Computed values

When monoclinic lead titanium oxide (PbTiO3) in No. 12 is calculated with HSE06, the density is 7.061 g/cm³, the mean nearest-neighbour distance is 1.942 Å, the a is 10.08 Å, the b lattice parameter is 3.807 Å, the length of lattice vector c is 7.512 Å and the cell angle beta (conventional cell) is 98.45 degrees. When PbTiO3 (P4mm) is measured, the density is 7.78 g/cm³ (ceramic).
We ran MACE-MPA-0 (machine-learned potential) on tetragonal Ag1 Ga1 Ge1 O4 in No. 82 (remark: without LO-TO splitting) and found that its highest optical phonon frequency at Γ is 770 1/cm.
We ran PBEsol on hexagonal calcium copper boride (CaCu3B) in No. 187 and found that its wavenumber of the lowest-lying optical phonon at the Brillouin zone centre (negative if imaginary) is 123.8 1/cm.
We ran r2SCAN on tetragonal scandium iron cobalt carbide (ScFeCo2C) in No. 123 and found that its electronic density of states near the Fermi level (within about 0.4 eV) is 0.524 states/eV per atom, its spin polarization near the Fermi level is 11.43 % and its maximum atom-resolved spin moment is 1.064 μB.
We ran optB88-vdW on rock-salt InN in No. 225 (-3% uniaxial strain along [110]) and found that its electronic density of states near the Fermi level (within about 0.2 eV) is 0.080 states/eV per atom, its strain-induced change in total energy is 10.13 meV/atom and its uniaxial stress (tension positive) is -8.281 GPa.
We ran PBEsol on trigonal Ba1 I1 O6 Rh1 in No. 149 (remark: without LO-TO splitting) and found that its highest optical phonon frequency at Γ is 648 1/cm.
We ran r2SCAN+D3(BJ) on trigonal Bi2 F2 S1 Te1 in No. 156 and found that its effective mass of electrons is 0.44 m_e.
When cubic ordered Sc0.75Al0.25N in No. 221 (+1.5% biaxial strain in the (001) plane) is calculated with rMS-RPBEl, the mean atomic volume is 11.3 Å³ per atom.
We ran r2SCAN+D4 on trigonal ordered Ga0.5In0.5As0.5Sb0.5 in No. 156 and found that its heat of formation is -0.27 eV per atom.
When monoclinic At2 Br3 Cl3 Cs3 I1 in No. 8 is calculated with r2SCAN (remark: doubtful), the harmonic average of the effective mass of holes over crystal directions is 1.406 m_e.
When trigonal As1 Ga6 P2 Sb3 in No. 156 (+2.4% uniaxial strain along [0001]) is calculated with PBEsol, the strain-induced change in total energy is 5.084 meV/atom and the uniaxial stress (tension positive) is 2.745 GPa.
We ran r2SCAN on tetragonal Sc-Fe-Pd compound Sc2FePd in No. 123 and found that its heat of formation is -0.45 eV per atom.
When rhombohedral Se1 Te5 Ti3 in No. 146 is calculated with rVV10, the computed VBM–CBM gap is 0.00 eV.
When tetragonal gold copper gallium arsenide (Au4CuGaAs) in No. 123 is calculated with HSE06 (remark: doubtful: it relaxed to a cell whose proportions differ from the given one's by over 8%), the electronic density of states near the Fermi level (within about 0.2 eV) is 0.267 states/eV per atom.
We ran r2SCAN on monoclinic C1 Ge3 Si2 in No. 8 and found that its electronic density of states near the Fermi level (within about 0.2 eV) is 0.061 states/eV per atom.
We ran rVV10 on trigonal ordered In0.5Ga0.5S0.75Se0.25 in No. 156 (at 1.5 GPa) (remark: without LO-TO splitting) and found that its highest optical phonon frequency at Γ is 318 1/cm.